Simulation summary

GGA-PBE run on PbSrZr₂O₆ (P4/mmm), at the lattice parameters of PbSrTi₂O₆ finished: computed band gap = 3.5 eV